{"compound": "Pd2HfSb", "space_group": "P4/mmm", "method": "DFT-r2SCAN", "C_abs/V of a small sphere in water (400–700 nm) [μm²/μm³]": 13, "C_abs/V of a small sphere in water (700–1350 nm) [μm²/μm³]": 4.6}
{"compound": "Ag3Zn4Ga2", "space_group": "P3m1", "method": "DFT-r2SCAN", "D(E_F) [per eV per atom]": 0.26}
{"compound": "Sr3Cu2Zn4", "space_group": "P-6m2", "method": "DFT-r2SCAN", "spectral width of the indefinite-permittivity range [eV]": 0.00, "mean imaginary dielectric constant ε₂ due to interband transitions at wavelengths of 800 to 2500 nm": 22}
{"compound": "La2Pt9In", "space_group": "Cmmm", "method": "DFT-r2SCAN", "D(E_F) [per eV per atom]": 0.51}